First-principles data

According to HSE06+D3(BJ), a neutral Zr_Hf center in Sn2ZrHf2Se10 (#2) (30 atoms per supercell, pure elements as reference) (remark: doubtful: it includes the strain energy of another functional's geometry) has a formation energy of 0.0 eV. According to r2SCAN+D3(BJ), GaAgP2Se4S2 (#5) has an electron effective mass of 0.26 m_e. At the GGA-PBEsol level, the (10-10) Fe3VZr2 surface (#194) (13.0 Å thin film) (remark: doubtful) shows a work function of 3.6 eV. At the HSE06 level, the (110) LiO surface (#62) (7.9 Å thin film) shows an ionization potential of 5.6 eV. At the GGA-PBEsol level, a neutral v_In center (site 1 of 3) in Al3GaIn3P7 (#8) (42-atom host supercell) shows a theoretical gap between filled and empty levels of 0.000 eV. According to rev-vdW-DF2, the (100) Zn3Cd3S4Se2 surface (#5) (18.1 Å thin film) (remark: doubtful: it includes the strain energy of another functional's geometry) has a surface energy of 0.5 J/m2. At the r²SCAN level, CuK2Cs3Sb2 (#12) shows a volume of 40 Å³/atom. According to optB88-vdW, Sn3RuSr (#107) (remark: doubtful: a reported test of magnetic order or of stability may not show what is said of it) has a density of states within about 0.4 eV of the Fermi level of 0.643 states/eV per atom. At the GGA-PBEsol level, the (10-10) surface of Mg4Pt2PdAu (R-3m) (3.9 Å film) shows a surface energy of 1.4 J/m2. At the HSE06 level, Pb substituting for Sn (site 1 of 7) in Sn7Ge6Si3 (Pm) (1 in 14) shows a theoretical gap between filled and empty levels of 0.000 eV. According to GGA-PBEsol, an Y_Gd center in zircon-type VGdO4 (1 in every 6 substituted) has a substitution energy of -0.2 eV. According to GGA-PBEsol, the (10-10) surface of Ni6Cu3Sn2Sb (P-3m1) (10.8 Å film) has a work function of 4.7 eV.